According to r2SCAN+D3(BJ)-ATM, a (100) slab of PdZr<sub>2</sub>Ge<sub>2</sub> [P4/mbm] (film thickness 6.6 Å) has an E<sub>surf</sub> of 2.01 J m⁻².

According to AM05, a (11-20) slab of Ru<sub>4</sub>Mo<sub>3</sub>W [P-6m2] (film thickness 4.1 Å) (remark: doubtful: it includes the strain energy of another functional's geometry) has an E<sub>surf</sub> of 3.18 J m⁻².

At the SevenNet-l3i5 (machine-learned potential) level, the (001) surface of IrBi2 [C2/m] (5.8 Å film) (remark: doubtful: the cells may differ in a second way, such as a distortion that only some of them made, so their differences needn't come from the stated change) shows an E<sub>surf</sub> of 0.10 J m⁻².

According to r2SCAN+rVV10, a (100) slab of NiMgP [P4/nmm] (film thickness 11.3 Å) has an E<sub>surf</sub> of 1.36 J m⁻².

At the r2SCAN level, the (001) surface of RuAsTe [P21/c] (11.7 Å film) shows an E<sub>surf</sub> of 1.12 J m⁻².

At the r2SCAN level, the (10-11) surface of Eu2O2S [P-3m1] (11.9 Å film) shows an E<sub>surf</sub> of 1.40 J m⁻².

At the LDA level, a (11-20) slab of InZnAuBa [R3m] (film thickness 6.8 Å) (remark: doubtful: it includes the strain energy of another functional's geometry) shows an E<sub>surf</sub> of 0.92 J m⁻².

At the r2SCAN level, a (001) slab of Cu<sub>2</sub>Ti<sub>3</sub>O [P4<sub>1</sub>32] (film thickness 6.6 Å) shows an E<sub>surf</sub> of 2.19 J m⁻².

At the rev-vdW-DF2 level, a (10-11) slab of InAu<sub>2</sub>Mg<sub>4</sub> [R-3m] (film thickness 7.9 Å) (remark: doubtful: it includes the strain energy of another functional's geometry) shows an E<sub>surf</sub> of 0.86 J m⁻².

According to r2SCAN+D3(BJ), a (110) slab of AuCaSr<sub>2</sub> [Pnma] (film thickness 9.4 Å) has an E<sub>surf</sub> of 0.61 J m⁻².

According to PBEsol, a (100) slab of SnLa<sub>2</sub>O [P4/nmm] (film thickness 9.4 Å) has an E<sub>surf</sub> of 0.97 J m⁻².

According to HSE06, the (10-10) surface of La6In2Al [P-62m] (14.6 Å film) (remark: doubtful: it includes the strain energy of another functional's geometry) has an E<sub>surf</sub> of 0.84 J m⁻².

At the SCAN level, a (110) slab of tetragonal InAgSe<sub>2</sub> (film thickness 10.7 Å) (remark: doubtful: it includes the strain energy of another functional's geometry) shows an E<sub>surf</sub> of 0.34 J m⁻².

According to HSE06, a (110) slab of AuPtCa<sub>2</sub> [P2<sub>1</sub>/m] (film thickness 10.2 Å) (remark: doubtful: it includes the strain energy of another functional's geometry) has an E<sub>surf</sub> of 0.97 J m⁻².

According to PBEsol, the (100) surface of ZrTiCu [P4/nmm] (6.1 Å film) has an E<sub>surf</sub> of 2.18 J m⁻².

At the HISS level, a (100) slab of Cu<sub>5</sub>Rh [Cmmm] (film thickness 5.5 Å) (remark: doubtful: it includes the strain energy of another functional's geometry) shows an E<sub>surf</sub> of 1.65 J m⁻².

According to r2SCAN+D3(BJ), the (110) surface of La2AuP2O [C2/m] (8.0 Å film) has an E<sub>surf</sub> of 1.37 J m⁻².

At the r2SCAN level, a (10-10) slab of Co<sub>3</sub>Si<sub>2</sub> [P-3m1] (film thickness 9.7 Å) (remark: doubtful: it includes the strain energy of another functional's geometry) shows an E<sub>surf</sub> of 3.07 J m⁻².

At the PET-OMat-S (machine-learned potential) level, a (11-20) slab of Ga<sub>2</sub>In<sub>3</sub>As<sub>4</sub>Sb [R3m] (film thickness 6.4 Å) shows an E<sub>surf</sub> of 0.41 J m⁻².

At the PET-MAD-S 1.6 (machine-learned potential) level, a (110) slab of L21 SnPd<sub>2</sub>Ti (film thickness 6.8 Å) shows an E<sub>surf</sub> of 1.30 J m⁻².

According to r2SCAN+SOC, the (11-20) surface of ScInSe2 [R3m] (9.6 Å film) (remark: doubtful: it includes the strain energy of another functional's geometry) has an E<sub>surf</sub> of 0.50 J m⁻².

At the PET-MAD-S 1.6 (machine-learned potential) level, a (001) slab of MoTa<sub>2</sub>O<sub>6</sub> [P4<sub>2</sub>/mnm] (film thickness 8.5 Å) shows an E<sub>surf</sub> of 2.32 J m⁻².

At the r2SCAN+rVV10 level, the (110) surface of Ti3WCo2 [P4/mmm] (8.6 Å film) shows an E<sub>surf</sub> of 2.64 J m⁻².

According to r2SCAN+D3(BJ)-ATM+SOC, a (010) slab of AlGa<sub>4</sub>AsSb<sub>4</sub> [Cm] (film thickness 8.5 Å) (remark: doubtful: it includes the strain energy of another functional's geometry) has an E<sub>surf</sub> of 0.68 J m⁻².

According to PET-MAD-S 1.6 (machine-learned potential), the (110) surface of AgCuIn2Bi2 [F222] (4.8 Å film) has an E<sub>surf</sub> of 0.36 J m⁻².

At the LDA level, a (110) slab of Nb<sub>2</sub>SnBaO<sub>8</sub> [C2/m] (film thickness 10.0 Å) (remark: doubtful: it includes the strain energy of another functional's geometry) shows an E<sub>surf</sub> of 0.83 J m⁻².

According to r2SCAN, a (101) slab of InPt<sub>2</sub>Sc<sub>2</sub> [P4/mbm] (film thickness 12.1 Å) has an E<sub>surf</sub> of 1.45 J m⁻².

At the PBEsol level, a (100) slab of Al<sub>2</sub>MgGeO<sub>6</sub> [C2/c] (film thickness 7.9 Å) shows an E<sub>surf</sub> of 0.41 J m⁻².

According to PBEsol, the (001) surface of MgBi2O6 [P42/mnm] (9.8 Å film) has an E<sub>surf</sub> of 1.63 J m⁻².

According to MACE-MPA-0 (machine-learned potential), a (110) slab of Pd<sub>4</sub>Fe [I4/m] (film thickness 4.3 Å) has an E<sub>surf</sub> of 1.63 J m⁻².

According to SOGGA, the (010) surface of Zr2Ti3C5 [Immm] (8.9 Å film) (remark: doubtful: it includes the strain energy of another functional's geometry) has an E<sub>surf</sub> of 1.82 J m⁻².

At the PBEsol level, a (100) slab of CuCo<sub>2</sub>Ti<sub>2</sub> [P4/mbm] (film thickness 10.0 Å) shows an E<sub>surf</sub> of 2.42 J m⁻².